Simulation summary

With r²SCAN on HSE06 geometries, we obtain for a H–La defect pair (H_i–La_Zr) in HZO (HfZrO4) [Pc] (polar orthorhombic phase, Hf and Zr in alternate (001) planes, charge -1, spin 1/2, about C1 symmetry, nucleus: Zr with 7 O at 2.08 to 2.21 Å, 3.29 Å from the atom with the most spin) (remark: hardly checked against measurements for such a metal; this charge is never the stable one; much of the isotropic part may be the PAW potential's error; the isotropic part is numerically unsure by about 3 MHz; the orbital term is left out, and may be large; the isotropic part lacks core polarization; in a test radical the isotropic part was over 25% off the all-electron value) an isotropic ⁹¹Zr hyperfine coupling a of 24.6 MHz.